{"formula": "zincblende Si0.5Ge0.5", "sg": "F-43m, #216", "case": "P = 3 GPa", "xc": "HSE06+BSE", "BSE refractive index at 589 nm": 4.499}
{"formula": "Zn3CdSe4", "sg": "Amm2", "xc": "HISS+SOC", "remark": "without LO-TO splitting", "highest-frequency Γ mode without LO–TO splitting [cm-1]": 228}
{"formula": "VAl", "sg": "Cm, #8", "xc": "r²SCAN", "total EPC strength λ": 0.732, "conduction-electron mean free path at 300 K [nm]": 1.888}
{"formula": "SrSiSO6", "sg": "P312, #149", "xc": "SevenNet-l3i5+D3(BJ) (machine-learned potential)", "Voigt–Reuss–Hill shear modulus [GPa]": 70.97, "Young's modulus (Voigt–Reuss–Hill average) [GPa]": 181.4, "second-order elastic constant C11 [GPa]": 309.0, "second-order elastic constant C12 [GPa]": 108.0, "second-order elastic constant C13 [GPa]": 55.37, "second-order elastic constant C33 [GPa]": 207.2}
{"formula": "MnIrCoPb", "sg": "F-43m", "case": "at 12 GPa", "xc": "WC", "D(E) averaged from about 0.2 eV below to about 0.2 eV above EF [states/eV per atom]": 0.291, "mean carrier speed at the Fermi energy [10⁵ m/s]": 6.029, "spin polarisation near the Fermi level [%]": 80.39, "max. atomic spin moment ms [Bohr magnetons]": 3.343}
{"formula": "Pt3Ag2Cu", "sg": "P-3m1, #164", "xc": "r²SCAN", "remark": "without LO-TO splitting", "highest-frequency Γ mode without LO–TO splitting [cm-1]": 236}
{"formula": "MgCdZnTeO6", "sg": "R3, #146", "xc": "r²SCAN", "volume per atom [Å³ per atom]": 11}
{"formula": "HfTaVSi6", "sg": "P2, #3", "xc": "r²SCAN+D3(BJ)", "calculated band gap Eg [eV]": 0.0}
{"formula": "AlB2", "sg": "P6/mmm, #191", "xc": "SG4", "D(E) averaged from about 0.2 eV below to about 0.2 eV above EF [states/eV per atom]": 0.123}
{"formula": "Sr2AuO2Br", "sg": "R-3m, #166", "xc": "r²SCAN+D3(BJ)", "ε(0)": 8}
{"formula": "Pd5CdP", "sg": "P4/mmm, #123", "xc": "HSEsol", "calculated band gap Eg [eV]": 0.0}
{"formula": "TaCo2Ga", "sg": "I4/mmm, #139", "xc": "DFT-LDA", "D(E) averaged from about 0.4 eV below to about 0.4 eV above EF [states/eV per atom]": 0.765, "spin polarisation near the Fermi level [%]": -8.53, "max. atomic spin moment ms [Bohr magnetons]": 0.761}
{"formula": "Cd2B", "sg": "P-3m1, #164", "xc": "RPA@r²SCAN", "remark": "doubtful: it includes the strain energy of another functional's geometry", "formation energy [eV per atom]": 0.2}
{"formula": "WRuAg2", "sg": "Amm2", "xc": "GGA-PBEsol", "D(E) averaged from about 0.2 eV below to about 0.2 eV above EF [states/eV per atom]": 0.719, "Voigt–Reuss–Hill shear modulus [GPa]": 60.83, "Young's modulus (Voigt–Reuss–Hill average) [GPa]": 160.9, "Poisson's ratio (Voigt–Reuss–Hill average)": 0.322, "polycrystalline longitudinal elastic wave velocity vl [km s⁻¹]": 4.162, "polycrystalline transverse sound velocity [km s⁻¹]": 2.130}
{"formula": "K2PtH4", "sg": "I4/mmm, #139", "xc": "HSE", "a [Å]": 5.810, "c-axis length [Å]": 7.725, "calculated density [g/cc]": 3.532, "average nearest-neighbour interatomic distance [Å]": 1.992}
{"formula": "ramsdellite TiO2", "xc": "HSE", "calculated band gap Eg [eV]": 4.1, "lab value": "TiO2 (phase not stated): band gap 3.2 eV"}